Computed values

formula, symmetry, theory, result
intermetallic Rh₅Cu, P4/mmm, r²SCAN, g(E_F) 1.26 per eV per atom
intermetallic Fe₆Co, R3̄, r²SCAN, 3d-projected electron count per Fe site in the occupied bands 6.8; mean energy of the filled iron 3d states measured from the Fermi level -2.37 eV; 3d-projected electron count per Co site in the occupied bands 7.7; mean energy of the filled cobalt 3d states measured from the Fermi level -2.68 eV
intermetallic ZrCoRuGa, F4̄3m, r²SCAN, atomic volume 15 Å³ per atom
silver plutonium chloride AgPuCl₆, R3̄, r²SCAN+U, average net Bader charge per Ag atom 0.77 e; average net Bader charge per Pu atom 2.29 e; average net Bader charge per Cl atom -0.51 e